formula	space group	method	contrast for dense lines and spaces on the mask [%]	mask ΔBF between two pitches [nm]
MoOs₂	C2/m	Meep, on r2SCAN	90.9	12.8